First-principles data

Task: estimate the PET-OMat-S (machine-learned potential) result for SrVFeP2 (I-4m2, tetragonal).
Answer: lowest zone-center optical phonon frequency (negative if imaginary) 114.0 cm-1

Task: estimate the HSE06 result for LaCuAuGa2 (I-4m2, tetragonal).
Answer: K0 90 GPa

Q: What does r2SCAN give for Mg4SeSTe2 (P1, triclinic)?
A: The average electron effective mass is 0.25 mₑ.

Task: estimate the LAK result for B13O2 (R-3m, rhombohedral) (remark: doubtful: the average over energy may be far from the value at the Fermi level itself, and can even change the other way).
Answer: N(E) within ~0.4 eV of EF 0.169 states/eV per atom

Task: estimate the r2SCAN result for CdSc2HfO6 (P-6m2, hexagonal).
Answer: cell volume per atom 13.3 Å³/atom

Q: What does PET-MAD-S 1.6+D3(BJ) (machine-learned potential) give for K2ScTlI6 (R3, rhombohedral)?
A: The lowest zone-center optical phonon frequency (negative if imaginary) is 15.16 cm-1.

Q: What does r2SCAN give for zirconium diselenide (ZrSe2) (P4/nmm, tetragonal)?
A: The cell volume per atom is 21.8 Å³/atom.

Q: What does BEEF-vdW give for Sc2GeTe (P3m1, trigonal) (ordering with P3m1 symmetry, 25% of pairs unlike)?
A: The N(E) within ~0.4 eV of EF is 0.514 states/eV per atom.

Q: What does rev-vdW-DF2 give for Hf2Sn3Se10 (C2/m, monoclinic) (under biaxial strain of -0.75% in the (001) plane)?
A: The cell volume per atom is 25.6 Å³/atom.

Q: What does PBEsol give for CdCoF5 (Immm, orthorhombic) (ferromagnetic)?
A: The cell volume per atom is 14.1 Å³/atom.

Q: What does PET-MAD-S 1.6 (machine-learned potential) give for MgAl2Nb6C3 (Cm, monoclinic) (ordering with Cm symmetry, 33% of pairs unlike)?
A: The energy measured from that of the Cm ordering with an unlike-pair fraction of 67% is -3.145 meV/atom.

Task: estimate the WC result for AgAu2InSb2 (P-4m2, tetragonal).
Answer: K0 84 GPa

Task: estimate the SevenNet-l3i5 (machine-learned potential) result for delafossite AgAlO2 (R-3m) (+0.75% uniaxial strain along [11-20]).
Answer: total energy per atom referenced to zero strain 0.474 meV/atom and σ (uniaxial, tension positive) 1.765 GPa

Task: estimate the LDA result for GeBi2Sb2Se7 (P-3m1, trigonal).
Answer: K0 49 GPa

Q: What does SevenNet-0 (machine-learned potential) give for Hg2Zn3Se5 (R3m, rhombohedral)?
A: The cell volume per atom is 26.4 Å³/atom.

Task: estimate the HSE06 result for MgAuAs (P6_3/mmc, hexagonal) (cell parameters taken from MgAuP).
Answer: N(E) within ~0.2 eV of EF 0.107 states/eV per atom